DFT results

[HISS] CaF2 (space group Fm-3m), (311) surface, 21.2 Å film: ionization potential = 9.7 eV [experiment: CaF2 (Fm-3m): ionisation energy = 11.96 eV (printed as work function, Fermi energy plus half the gap)]
[DFT-r2SCAN] Y₄PdAg₂Ga (101̄0) surface (space group #166), t_film = 7.2 Å: surface energy = 1.2 J/m2
[DFT-PBEsol] ordered Hf₀.₅Ti₀.₅Ge₂ (110) surface (space group #12), t_film = 8.9 Å: work function = 4.4 eV
[rVV10] HfSn₄S₂Se₈ (space group #156): formation energy = -0.5 eV/atom
[DFT-PBEsol] MnPdNi₃ (space group #8) (remark: doubtful): magnetic moment = 0.5 μB/atom
[r2SCAN+rVV10] 1T-TiTe2 (space group P-3m1), Au substituting for Ti, 1 in 9: substitution energy = 3.1 eV
[DFT-r2SCAN] Ca2Ru2O7 (space group I41/amd), In substituting for Ru, 1 in 8: density of states within about 0.4 eV of the Fermi level = 0.682 states/eV per atom
[DFT-PBEsol] FrLiZnPo2 (space group I-4m2): hole mass (harmonic mean over directions) = 0.189 m_e, shear modulus (Hill average) = 12.94 GPa, Young's modulus (Hill average) = 32.18 GPa, elastic constant C11 = 44.73 GPa, elastic constant C12 = 8.63 GPa
[DFT-PBEsol] W₅Ir₄Ni (101) surface (space group #123), t_film = 10.8 Å: surface energy = 3.6 J/m2
[DFT-PBEsol] gallium tantalate (001) surface (space group #12), t_film = 19.1 Å: electron affinity = 3.4 eV
[DFT (LDA)] rock-salt SnSe (space group Fm-3m), P substituting for Se, 1 in 16 (remark: doubtful): substitution energy = 0.9 eV
[DFT-PBEsol] Sr2PtZn (space group P21/m), (100) surface, 17.3 Å film: work function = 3.0 eV
[HSE12s] K₃ScTa₂O₉ (space group #164): bulk modulus = 158 GPa
[SevenNet-0 (machine-learned potential)] Nb₂WSi₂ (space group #127): bulk modulus = 185 GPa
[r2SCAN+rVV10] PbO (space group P63mc), sheet, 4 layers: electron effective mass = 0.59 m_e
[HISS] ordered Hf₀.₈Zr₀.₂Se₂ (space group #12), atomically thin sheet, 2L: ionization potential = 6.4 eV